* rhombohedral PbAl$_2$ZrO$_6$ (#155): GGA-PBEsol energy of formation -2.66 eV/atom